Computed values

monoclinic MnRuBi2P2 (space group Pm) was studied in r²SCAN, where its mean density of states in a window of roughly ±0.4 eV centred on EF equals 0.372 states/eV per atom, its spin polarization ratio near the Fermi energy equals 0.59 % and its maximum site-projected spin moment equals 3.407 Bohr magnetons.